Simulation summary

Q: What does DFT (r2SCAN) give for CrFe5N2Ti6 in R-3m, No. 166?
A: The G is 117 GPa and the modulus of elasticity in tension is 286 GPa.

Q: What does DFT (r2SCAN) give for N2PSScTh2 in R3m, No. 160?
A: The G is 62 GPa and the modulus of elasticity in tension is 158 GPa.

Task: estimate the DFT (r2SCAN) result for CrN4Ti3 in Pm-3m, No. 221.
Answer: G 195 GPa and modulus of elasticity in tension 477 GPa

Task: estimate the DFT (r2SCAN) result for Co5LiMn6N24Si12 in P1, No. 1.
Answer: G 95 GPa and modulus of elasticity in tension 245 GPa